Calculated properties

PBE0-D3(BJ)/SMD//B3LYP-D4 with 12 explicit outer waters predicts that the solution-phase exchange [Ge(C2H3O2)(OH)4]⁻ + C2H4O2 ⇄ [Ge(C2H3O2)2(OH)3]⁻ + H2O (solvent: water) (ligand, in any protonation state: acetate) (remark: not checked against measurements, and ωB97M-V/SMD's mean absolute error on binding constants is 2.5 log units) has a common logarithm of the reaction equilibrium constant at 25 °C of 0.1.
r²SCAN+rVV10 predicts that the band of the Hf-O stretch of O bonded to three Hf (mixed with the antisymmetric Hf-O stretch of O bonded to three Hf; the lower in wavenumber of 2 such; one mode per cell) at the reacting site after the step O-H* + O-HfCl3* → (O)2HfCl2* + HCl (earlier: HfCl4 binds at O-H and loses Cl as HCl; one surface proton had also moved) on hydroxylated monoclinic HfO2(001), with 7.6 bridging OH per nm² (1.1 nm² cell) (remark: the product may have lower forms; less sure, as it couples to atoms that were held) has a participation of the named motion in the band of 31 %.
binary-encounter-Bethe (BEB) theory on Hartree-Fock orbitals with an ωB97M-V threshold gives gaseous SeMe(OSiMe3) (name: methyl(trimethylsiloxo)selenium) (remark: not checked against measurements) an electron ionization (EI) cross-section peak energy of 72 eV.
RPBE gives indium impurity at the (11-24)[1-100] symmetric tilt boundary in hexagonal close-packed ruthenium (Γ = 1/0.65 atoms/nm²) (remark: the same calculation in r2SCAN missed its lab check) a segregation energy at the preferred site with respect to the substitutional position in bulk Ru (negative = exothermic) of -1.26 eV.
rev-vdW-DF2 predicts that the reaction SiH3N(CH3)2* → N(CH3)2* + SiH3* on Ni/Si-terminated NiSi(111) precovered with 8.6 CO per nm² (in-plane cell area 1.16 nm²) (remark: this method missed its lab check on clean surfaces' barriers; the surface itself rearranges; the layer rearranges into a higher form than its reference, and a lower one may exist; only an estimate, as no saddle converged) has an intrinsic activation energy of the surface step, from the adsorbed reactant of 2.48 eV and an apparent activation barrier, referenced to the gas-phase reactant of 2.01 eV.
r²SCAN molecular dynamics predicts that the recoil ejection of F from the surface of initially clean asymmetric-dimer Si(100)-p(2×2) with HF added to a coverage of 6.8 × 10¹⁴ cm⁻² (outermost F coordinated to 1 Si of the surface, one run after a 7.334 eV kick straight out along the normal, lateral cell area 1.18 nm², 0 K) has a ΔE_pot at 6.5 fs of 1.62 eV, a ΔE_pot at 14.32 fs of 3.40 eV, a ΔE_pot at 23.31 fs of 4.55 eV and a ΔE_pot at 39.81 fs of 5.63 eV.
PBEsol on rescaled r²SCAN geometries predicts that an unsupported (11-20) film with a thickness of 3.01 nm, made of hexagonal Os in P63/mmc, no. 194 (thickness of 22 atomic planes) (remark: this method missed its lab check on elements' work functions) has an electron work function of 4.86 eV.
ωB97M-V//ωB97X-D3(BJ) gives gaseous Co(CO)2(NO)(SMe2) (name: dicarbonyl(dimethyl sulfide)(nitrosyl)cobalt) (remark: spin-contaminated) a proportion of Co 3d character in the extra electron's orbital at the fragmented anion geometry of 87 %, a proportion of Co 4s character in the extra electron's orbital at the fragmented anion geometry of 11 % and an RMS radius of the excess-electron orbital in the fragmented anion of 1.0 Å.
ωB97X-D3(BJ) gives the transition state of the gas-phase ligand exchange Pt(acac)2 + AlI3 → Pt(acac)I + Al(acac)I2 (singlet path; acac: acetylacetonate) a length of the breaking Pt–O bond of 1.98 Å, a Mayer bond order of the breaking Pt–O bond of 0.83, a length of the breaking Al–I bond of 2.79 Å, a Mayer bond order of the breaking Al–I bond of 0.67, a length of the forming Pt–I bond of 2.89 Å and a Mayer bond order of the developing platinum–iodine bond of 0.46.
LAK ΔSCF on r²SCAN geometries predicts that a Ga atom (with a share of the trapped electrons; neighbours O at 1.89, 1.93 and 1.96 Å; nearest metal Ga at 2.44 Å; 1.55 Å from the defect) at an O vacancy (charge 0; the missing O was bonded to 2 Ga and 1 Zn; nearest metals Ga at 1.6 Å, Ga at 1.9 Å, Zn at 2.6 Å, Ga at 3.0 Å and Ga at 3.1 Å) in a-In–Ga–Zn–O with cation ratio In:Ga:Zn = 1:2:1 (remark: not checked against measurements; a learned potential made the glass) has a Ga 2p chemical shift in binding energy, referenced to the average of all Ga sites in the defect-free film of -0.09 eV.
PBEsol on HSE06 geometries gives the H_{i}–Y_{Ti} center in anatase (TiO2) (charge +1, spin 1/2, about Cs symmetry, nucleus: H with 1 O at 0.97 Å, part of the defect, 4.98 Å from the atom with the most spin) (remark: a lower, rearranged state exists) a ¹H isotropic hyperfine coupling constant of -0.03 MHz, an electron–nuclear dipolar coupling A_dip of ¹H (A∥ = A_iso + 2A_dip) of 0.49 MHz and a spin density integrated over the atom's Voronoi cell of 0.000 electrons.
RPBE on rescaled r²SCAN geometries gives (100) cleavage with H occupying interstitial sites on the fracture plane in cubic Ir in Fm-3m, no. 225 (27.08 H atoms/nm² (2 per primitive in-plane cell), charge-neutral supercell, cleaved between atomic layers 1.92 Å apart) (remark: not checked against measurements; the guests by themselves already part the crystal) a relaxed work of separation W_sep (both surfaces combined) of -0.125 J m⁻².